Task: estimate the PBE+D3 result for K2Cd3Ga3 in No. 160 (remark: doubtful: it includes the strain energy of another functional's geometry).
Answer: E_form 0.05 eV atom⁻¹

Task: estimate the DFT (PBEsol) result for a two-dimensional structure of TiSnSe4 (strained +1.5% along both in-plane axes) (remark: without LO-TO splitting).
Answer: top zone-centre optical mode 260 cm⁻¹

When SrTiO3 (phase not stated) is measured, the electron mass is 4.9 m_e (5.3e+20 carriers per cm³, 4.2 K, density-of-states, all ellipsoids, n-type hydrogen-reduced, magnetic susceptibility).
Task: estimate the LDA (VWN) result for SrTiO3 (strontium titanate) in No. 160.
Answer: electron band mass 0.60 mₑ

Q: What does MACE-MPA-0 (machine-learned potential) give for ordered In0.5Ga0.5As in No. 8?
A: The bulk elastic modulus is 55 GPa.

Q: What does PET-OMat-S (machine-learned potential) give for HfSiC2 in No. 186?
A: The E_form is -0.07 eV atom⁻¹.

Q: What does EAM (force field) give for AlCoPtNi in No. 25?
A: The V/N is 13.1 Å3/atom.

Task: estimate the DFT (PBEsol) result for Pb2GeSiO8 in I-4.
Answer: E_form -1.54 eV atom⁻¹

Task: estimate the DFT (r2SCAN) result for InGaNAs in No. 156.
Answer: a 3.767 angstrom, c lattice constant 6.180 angstrom, density 5.981 g cm⁻³, mean nearest-neighbour (NN) spacing 2.137 angstrom, smallest first-neighbour distance of arsenic 2.381 angstrom and maximum distance from As to its first-shell neighbors 2.643 angstrom

Task: estimate the MACE-MPA-0 (machine-learned potential) result for Cs4BiVCl12 in No. 166.
Answer: elastic stiffness constant C44 4.01 GPa

In experiments on unstrained AlSb (sphalerite, F-43m), the band gap is 1.6 eV (298 K).
Q: What does HSE06@PBE give for wurtzite aluminum antimonide ((11-20) biaxial strain, ε = -2.4%)?
A: The calculated bandgap is 1.23 eV.

Q: What does PW91 give for ordered MgSe0.25Te0.75 in No. 156 ((0001) biaxial strain, ε = -0.5%)?
A: The calculated smallest valence-to-conduction band gap at the same k-point is 1.999 eV.

Q: What does DFT (PBEsol) give for In2GeHfO7 in Cm (-3% biaxial strain in the (001) plane)?
A: The ΔE vs. the undeformed cell is 17.09 meV per atom and the average in-plane stress (σ_xx + σ_yy)/2 (tensile > 0) is -6.389 GPa.